Calculated properties

## Pt2CuGa (space group Pmmn)
r²SCAN results
crystallographic density Dx: 15.57 g/cm^3
E_hull (compound itself excluded from the hull): 39 meV per atom
cohesive energy of the solid: 4.99 eV per atom
density of states at the Fermi level: 0.29 per eV per atom

## ordered Sr0.5Ca0.5SnO3 (space group Pmc21)
r²SCAN+rVV10 results
crystallographic density Dx: 6.01 g/cm^3
E_hull (compound itself excluded from the hull): 11 meV per atom
cohesive energy of the solid: 5.35 eV per atom

## CsGaTi2O6 (space group Immm)
r²SCAN+rVV10 results
crystallographic density Dx: 4.57 g/cm^3
E_hull (compound itself excluded from the hull): 20 meV per atom
cohesive energy of the solid: 5.96 eV per atom

## zinc-blende boron antimonide
r²SCAN+rVV10 results
crystallographic density Dx: 6.14 g/cm^3
cohesive energy of the solid: 4.25 eV per atom

## Ga15TcON15 (space group Cm)
HSEsol results
crystallographic density Dx: 6.26 g/cm^3
E_hull (compound itself excluded from the hull): 126 meV per atom

## PbCdGeS4 (space group I-4)
r²SCAN results
crystallographic density Dx: 5.07 g/cm^3
E_hull (compound itself excluded from the hull): 43 meV per atom
cohesive energy of the solid: 3.37 eV per atom

## aluminium arsenate (AlAsO4) (space group P-421m)
r²SCAN results
crystallographic density Dx: 5.13 g/cm^3
E_hull (compound itself excluded from the hull): 21 meV per atom
cohesive energy of the solid: 5.12 eV per atom
observed: AlAsO4 (alarsite, P3121): density = 3.32 g/cm³

## Sr6Mg16Zn7 (space group Fm-3m)
r²SCAN results
crystallographic density Dx: 3.21 g/cm^3
cohesive energy of the solid: 1.79 eV per atom

## calcium perrhenate (CaRe2O8) (space group P-3m1)
r²SCAN results
crystallographic density Dx: 4.37 g/cm^3
cohesive energy of the solid: 5.79 eV per atom
observed: CaRe2O8 (phase not stated): density = 4.94 g/cm³

## CrMoO4 (space group P21/c)
r²SCAN+U results
crystallographic density Dx: 5.53 g/cm^3
E_hull (compound itself excluded from the hull): 25 meV per atom
density of states at the Fermi level: 0.10 per eV per atom

## FeNi6Al (space group P4/mmm)
r²SCAN results
crystallographic density Dx: 8.27 g/cm^3
E_hull (compound itself excluded from the hull): 1 meV per atom
cohesive energy of the solid: 4.80 eV per atom
density of states at the Fermi level: 0.48 per eV per atom

## TbS2 (space group P21/c)
HSE06 results
crystallographic density Dx: 6.11 g/cm^3
E_hull (compound itself excluded from the hull): 13 meV per atom

## Fe2Mo3O12 (space group P21/c)
r²SCAN+U results
crystallographic density Dx: 3.55 g/cm^3
E_hull (compound itself excluded from the hull): -12 meV per atom

## AgAuSc2O4 (space group Pbcm)
r²SCAN+rVV10 results
crystallographic density Dx: 6.98 g/cm^3
E_hull (compound itself excluded from the hull): 10 meV per atom
cohesive energy of the solid: 5.86 eV per atom

## Sm3Ru2GaGe2 (space group Cmcm)
r²SCAN results
crystallographic density Dx: 8.48 g/cm^3
E_hull (compound itself excluded from the hull): 76 meV per atom
density of states at the Fermi level: 0.61 per eV per atom

## LiMnSe2 (space group I-42d)
r²SCAN results
crystallographic density Dx: 3.83 g/cm^3
E_hull (compound itself excluded from the hull): 117 meV per atom
cohesive energy of the solid: 3.37 eV per atom
density of states at the Fermi level: 0.37 per eV per atom